Simulation summary

We ran r2SCAN meta-GGA on the 237Np Mössbauer spectrum of RbLiNp2S4 (Cmcm) and found that its isomer shift against NpAl2 (Np) is 24 mm/s.

We ran r2SCAN meta-GGA on the 237Np Mössbauer resonance in KCaNpBr₆ (P3̄1c) and found that its isomer shift against NpAl2 (Np) is 29 mm/s.

We ran r2SCAN meta-GGA on the 237Np Mössbauer resonance in NpNi₄Au (F4̄3m) and found that its isomer shift against NpAl2 (Np) is -15 mm/s.

When the 237Np Mössbauer resonance in NpIr₂B₂C (I4/mmm) is calculated with r2SCAN meta-GGA, the isomer shift against NpAl2 (Np) is 13 mm/s.

We ran r2SCAN+rVV10 on the 237Np Mössbauer resonance in Li₂Pb₂NpO₆ (P3̄) and found that its isomer shift against NpAl2 (Np) is -63 mm/s.

When the 237Np Mössbauer spectrum of RbBaNpO4 (I4mm) is calculated with r2SCAN meta-GGA, the isomer shift against NpAl2 (Np) is -36 mm/s.

When the 237Np Mössbauer resonance in Rb₂KNpF₈ (I4̄m2) is calculated with r2SCAN meta-GGA, the isomer shift against NpAl2 (Np) is -35 mm/s.

We ran r2SCAN meta-GGA on the 237Np Mössbauer spectrum of LiTlNpS3 (Cmcm) and found that its isomer shift against NpAl2 (Np) is -3 mm/s.

When the 237Np Mössbauer resonance in TlPdNpTe₃ (P2₁/m) is calculated with r2SCAN+rVV10, the isomer shift against NpAl2 (Np) is 12 mm/s.

We ran r2SCAN meta-GGA on the 237Np Mössbauer resonance in InNpO₄ (Cmmm) and found that its isomer shift against NpAl2 (Np) is -35 mm/s.

We ran r2SCAN meta-GGA on the 237Np Mössbauer resonance in NpHfN₂Te (P2₁/m) and found that its isomer shift against NpAl2 (Np) is -9 mm/s.

We ran r2SCAN meta-GGA on the 237Np Mössbauer spectrum of NpNi4Hg (F-43m) and found that its isomer shift against NpAl2 (Np) is -11 mm/s.

We ran r2SCAN meta-GGA on the 237Np Mössbauer resonance in HgIn₂NpBr₆ (R3) and found that its isomer shift against NpAl2 (Np) is -1 mm/s.

We ran r2SCAN meta-GGA on the 237Np Mössbauer spectrum of Tl2NpW3O12 (R-3m) and found that its isomer shift against NpAl2 (Np) is -11 mm/s.

When the 237Np Mössbauer resonance in Rb₂NpSnSe₄ (P2/m) is calculated with r2SCAN+rVV10, the isomer shift against NpAl2 (Np) is 3 mm/s.

We ran r2SCAN meta-GGA on the 237Np Mössbauer resonance in LiHgNpO₅ (C2/c) and found that its isomer shift against NpAl2 (Np) is -80 mm/s, its quadrupole coupling (Np) is 228.34 mm/s, its field gradient Vzz (Np) is 117 ×10²¹ V/m² and its field gradient's asymmetry (Np) is 0.12.

We ran r2SCAN+rVV10 on the 237Np Mössbauer resonance in Na₃Bi₂NpTe₆ (C2/m) and found that its isomer shift against NpAl2 (Np) is 23 mm/s.

When the 237Np Mössbauer resonance in ordered K₁.₅Na₀.₅NpSe₃ (C2/m) is calculated with r2SCAN+rVV10, the isomer shift against NpAl2 (Np) is 1 mm/s.

When the 237Np Mössbauer spectrum of NaTl2NpCl6 (C2/m) is calculated with r2SCAN meta-GGA, the isomer shift against NpAl2 (Np) is 29 mm/s.

We ran r2SCAN meta-GGA on the 237Np Mössbauer resonance in LiNpTi₂O₈ (C2/m) and found that its isomer shift against NpAl2 (Np) is -82 mm/s, its quadrupole coupling (Np) is 184.36 mm/s, its field gradient Vzz (Np) is 94.2 ×10²¹ V/m² and its field gradient's asymmetry (Np) is 0.08.

When the 237Np Mössbauer resonance in CsNpV₂O₈ (C2/m) is calculated with r2SCAN meta-GGA, the isomer shift against NpAl2 (Np) is -39 mm/s.

When the 237Np Mössbauer spectrum of RbPtNp2S4 (Cmcm) is calculated with r2SCAN meta-GGA, the isomer shift against NpAl2 (Np) is 19 mm/s.

We ran r2SCAN+rVV10 on the 237Np Mössbauer resonance in Rb₂PaNpSe₄ (P2/m) and found that its isomer shift against NpAl2 (Np) is 24 mm/s.

When the 237Np Mössbauer spectrum of K2NaNpO5 (Immm) is calculated with r2SCAN meta-GGA, the isomer shift against NpAl2 (Np) is -83 mm/s, the quadrupole coupling (Np) is -103.13 mm/s, the field gradient Vzz (Np) is -52.7 ×10²¹ V/m² and the field gradient's asymmetry (Np) is 0.09.